Calculations on CsVCl3 (cesium vanadium trichloride) (P63/mmc) with r²SCAN yield a ρ_calc of 3.48 g cm⁻³, an energy above the convex hull of competing phases of -68 meV per atom and a cohesive energy of 3.88 eV per atom.
With r²SCAN, we obtain for CsHgIrF6 (Imma) a ρ_calc of 6.51 g cm⁻³, an energy above the convex hull of competing phases of 65 meV per atom and a cohesive energy of 3.43 eV per atom.